Calculated properties

[PET-OMat-S (machine-learned potential)] Au2InAlS2Se2 (C2): lowest q = 0 optical phonon frequency ν_opt (minus sign if imaginary) = 31.40 1/cm
[r2SCAN] Rh2CdLi3 (Cmmm): lowest q = 0 optical phonon frequency ν_opt (minus sign if imaginary) = -109.8 1/cm
[r2SCAN] Ga2Se2Te (No. 109): lowest q = 0 optical phonon frequency ν_opt (minus sign if imaginary) = 45.01 1/cm
[r2SCAN+D3(BJ)] scheelite-type scandium vanadate, biaxially strained by +1.5% in the (001) plane, cell otherwise fixed: lowest q = 0 optical phonon frequency ν_opt (minus sign if imaginary) = 182.0 1/cm, average electronic part of the relative permittivity = 5.515, zero-frequency electronic refractive index (directional average) = 2.349, optical birefringence (extraordinary minus ordinary) = -0.163
[PET-OMat-S (machine-learned potential)] AlGaIn3N5 (No. 160), biaxial ε_∥ = -3%, (10-10) plane: lowest q = 0 optical phonon frequency ν_opt (minus sign if imaginary) = 53.58 1/cm
[HSE06] TiNH (F-43m), +4.5% shear strain between [001] and [110]: lowest q = 0 optical phonon frequency ν_opt (minus sign if imaginary) = 200.7 1/cm
[r2SCAN] Zn3CdS4 (No. 25): lowest q = 0 optical phonon frequency ν_opt (minus sign if imaginary) = 57.80 1/cm, mean κ_lat (T = 300 K) = 13.34 W m-1 K-1, orientation-averaged phonon thermal conductivity at 300 K for isotopically pure material = 14.11 W m-1 K-1
[MACE-MPA-0 (machine-learned potential)] AgNi2Ge (No. 123): lowest q = 0 optical phonon frequency ν_opt (minus sign if imaginary) = 68.36 1/cm